## MgTl2Cl4 [C2/m], (100) surface, 11.6 Å film
PBEsol results
electron affinity: 3.09 eV

## Al<sub>2</sub>CuNi<sub>3</sub> (110) [P4/mmm], 6.1 Å film
PBEsol results
computed band gap: 0.00 eV